{"compound": "Ge2SbAsSe2", "space_group": "P3m1", "method": "r2SCAN+rVV10", "energy of formation [eV per atom]": -0.1}